Computed values

Formula  Space group  Case  Theory  Remark  Result
clean TiN(100)  -  reaction [C5H9O2]* + Ru(EtCp)2 → EtCp* + [C5H9O2]Ru(EtCp)* (Ru(EtCp)2 = bis(ethylcyclopentadienyl)ruthenium) at a full inhibitor layer of pivalic acid (bound by tBuCOOH → C5H9O2* + ½ H2; 3.9 per nm²), less one molecule per cell,, 1.78 nm² cell, gas at 10 Pa  transition-state theory on rev-vdW-DF2//r2SCAN+rVV10  not checked against measurements; a lower path may exist; a structure isn't fully relaxed; from a constrained structure, not a true saddle; its electronic state is in doubt; the final products' energy is unknown; with estimated vibrations  log10 of the net rate per site in s⁻¹, ignoring competing reactions (150 °C) -84.4; log10 of the net rate per site in s⁻¹, ignoring competing reactions (250 °C) -68.5; log10 of the net rate per site in s⁻¹, ignoring competing reactions (350 °C) -57.6
SiH₃ adsorption complex on OH-covered amorphous Al₂O₃, with 7.2 OH groups/nm²  -  coverage 0.90 per nm², intact  HSE06-D3//r2SCAN+rVV10  not checked against measurements; one small patch, and a learned potential made the glass; the surface is metastable, as it has a lower form  adsorption energy (negative if bound) -0.37 eV
Mo3Si  Pm-3n  off-center O on Mo's site  RPBE  not checked against measurements  formation energy relative to that of O's most stable site (extreme Mo-rich limit, where a native defect costs no energy) 0.71 eV; formation energy relative to that of O's most stable site (extreme Si-rich limit, where a native defect costs no energy) 0.00 eV; formation energy relative to that of O's most stable site (chemical potentials midway between their two extremes) 0.00 eV
Cl at a Σ = 5 (001) twist boundary in fcc Ir  -  one solute atom per 0.74 nm²  RPBE  only its sign in r2SCAN was checked against measurements  Rice-Wang change in the work of separation per solute atom (negative if embrittling) (solute left where the cleavage finds it) -4.01 eV